First-principles data

Trimethylaluminium adsorbed on a full inhibitor layer of aniline (bound by aniline → C6H6N* + ½ H2; 2.7 per nm²), less one molecule per cell, on clean (110) surface of tungsten (1.48 nm² surface unit cell) was studied in transition-state theory on optB88-vdW//r2SCAN+rVV10 (remark: not checked against measurements; with estimated vibrations), where its Arrhenius activation energy of molecular desorption at 250 °C equals 1.73 eV, its decadic logarithm of the molecular desorption rate constant in s⁻¹ at 150 °C equals -1.4, its decadic logarithm of the molecular desorption rate constant in s⁻¹ at 250 °C equals 2.6 and its decadic logarithm of the molecular desorption rate constant in s⁻¹ at 350 °C equals 5.3.
Within rev-vdW-DF2//r2SCAN+rVV10, the reaction [C2H3O2]* + HfCpCl3 → Cl* + [C2H3O2]Hf(C5H5)Cl2* (HfCpCl3 = trichloro(cyclopentadienyl)hafnium) at a full inhibitor layer of acetic acid (bound by AcOH + OH* → C2H3O2* + H2O; 6.7 per nm²), less one molecule per cell, on amorphous HfO2 with 6.7 OH per nm² (1.19 nm² cell) (remark: not checked against measurements; an unconfirmed saddle; one patch of a glass that a learned potential made; other bonds change too) is found to have an ETS relative to the separated reactants of 0.31 eV and an activation energy from the adsorbed state of 1.26 eV.